{"formula": "TiMoN", "sg": "I41md", "case": "(110) surface, 4.4 Å film", "xc": "DFT-PBEsol", "workfunction [eV]": 3.71}
{"formula": "AgO", "case": "(101) film, about 8 Å thick", "xc": "PBE+D3(BJ)", "workfunction [eV]": 5.65}
{"formula": "CuPt-ordered In0.5Ga0.5As", "case": "(11-20) face, 6.3-Å-thick slab", "xc": "HSEsol", "calculated band gap [eV]": 0.92, "experiment": "bulk In0.5Ga0.5As (alloy, F-43m): band gap 0.75 eV"}
{"formula": "TaS2", "sg": "R-3m", "case": "freestanding sheet, N = 2 layers", "xc": "DFT (LDA)", "N(E) within ~0.2 eV of E_F [states/eV per atom]": 0.496}
{"formula": "CoCu2", "sg": "Fm-3m", "case": "(311) surface, 6.6 Å film", "xc": "DFT-PBEsol", "mean nearest-neighbour (NN) spacing [Å]": 2.366, "film thickness t from the outermost nuclear positions [Å]": 4.858, "shortest nearest-neighbor distance [Å]": 2.323}
{"formula": "ordered Ge0.5Si0.5O2", "sg": "P2_1/c", "case": "(0 1 0) face, 8.7-Å-thick slab", "xc": "HSE06@PBE", "calculated band gap [eV]": 4.58}
{"formula": "C", "sg": "Fd-3m", "case": "B substituting for C, 1 in 54", "xc": "DFT (LDA)", "remark": "doubtful: it includes the strain energy of another functional's geometry", "energy of substitution [eV]": 1.19}
{"formula": "Mg2AsH", "sg": "P4/mmm", "case": "neutral V_As defect, pure-element reservoirs, 32-atom supercell", "xc": "PET-OMat-S (machine-learned potential)", "formation energy E_f [eV]": 3.21}
{"formula": "ordered Hf0.5Zr0.5O2", "sg": "I-4m2", "xc": "DFT-PBE", "static ε_r": 14.9, "experiment": "Hf0.5Zr0.5O2 (alloy, Pca21): static permittivity 33.66 (at 100 kHz, 12 nm ALD ferroelectric film between TiN electrodes, annealed at 500 °C, from butterfly-shaped voltage sweep, capacitance-voltage)"}
{"formula": "Ta2O5", "sg": "Cmmm", "case": "(0 1 0) face, 6.5-Å-thick slab", "xc": "DFT-PBEsol", "ionization potential (IP) [eV]": 5.65}
{"formula": "In3PSb2", "sg": "Imm2", "case": "(0 1 0) face, 13.4-Å-thick slab", "xc": "HSE06+D3(BJ)", "calculated band gap [eV]": 1.05}
{"formula": "InGaS3", "sg": "R3c", "case": "(11-20) face, 12.7-Å-thick slab", "xc": "r2SCAN+D3(BJ)-ATM", "electron affinity (EA) [eV]": 5.10}
{"formula": "CoNiAl2", "sg": "P4/mmm", "xc": "DFT-PBE", "lattice parameter a [Å]": 2.891, "cell length c [Å]": 5.700}
{"formula": "Si3Ge2Sn", "sg": "P3m1", "case": "neutral Si_Sn defect, 24-atom supercell", "xc": "DFT-PBEsol", "average outward displacement of the defect's nearest neighbors [Å]": -0.158, "maximum atomic displacement in the host lattice [Å]": 0.194}
{"formula": "LaY", "sg": "P6_3/mmc", "case": "(10-10) face, 12.7-Å-thick slab", "xc": "DFT-PBE", "surface energy per unit area [J/m^2]": 0.86}
{"formula": "ordered Sn0.625Si0.25Ge0.125", "sg": "I-42m", "xc": "DFT-PBEsol", "atomic volume [A^3/atom]": 29.2}